First-principles data

HSE06 predicts that Cs2TcI4Br2 (space group C2/m) has a calculated band gap of 1.86 eV.

HSE06 predicts that sodium yttrium scandium sulfide (Na₂YScS₄) (space group No. 10) has a calculated band gap of 2.93 eV.

HSE06 gives C₁₄H₁₀Cl₂N₂ (space group No. 14) a calculated band gap of 2.92 eV.

r2SCAN gives intermetallic Y₂Ni₁₆Zn (space group No. 160) a calculated band gap of 0.00 eV.

r2SCAN+rVV10 gives strontium calcium telluride (Sr₂CaTe₃) (space group No. 71) a calculated band gap of 2.01 eV.

HSE06 gives Ca2CoF6 (space group P21/c) a calculated band gap of 5.06 eV.

HSE06 predicts that cesium thulium protactinium sulfide (Cs₃Tm₃PaS₈) (space group No. 166) (remark: 4f levels left out) has a calculated band gap of 1.72 eV.

HSE06 predicts that Fr3RbNa2Bi2 (space group P3m1) has a calculated band gap of 0.29 eV.

HSE06 gives strontium protactinium scandium arsenide (Sr₂PaScAs₄) (space group No. 10) a calculated band gap of 0.74 eV.

HSE06 gives BAsO3 (space group P-1) a calculated band gap of 5.57 eV.

r2SCAN predicts that intermetallic Ni₂AgZn₉ (space group No. 123) has a calculated band gap of 0.00 eV.

r2SCAN+rVV10 gives TiGeTe4 (space group Cmc21) a calculated band gap of 0.32 eV.